[hybrid DFT (HSE06)] N on O's site near the interface of amorphous HfO2 on amorphous In3GaZn2O8, 6.4 Å into the amorphous In3GaZn2O8 from interface 1 (remark: one site in one model; a metastable level; the glass itself may hold the carrier; this method missed its lab check): transition level above valence band of amorphous In3GaZn2O8 (0/-1) = 1.73 eV
[TASK] tungsten substituting for indium near the interface of amorphous Al2O3 on amorphous In3GaZn2O8, depth in a-In3GaZn2O8 = 0.3 Å, relative to interface 1 (remark: one site in one model; the glass itself may hold the carrier; the same calculation in HSE06 missed its lab check): transition level above valence band of amorphous In3GaZn2O8 (+3/+1) = 1.94 eV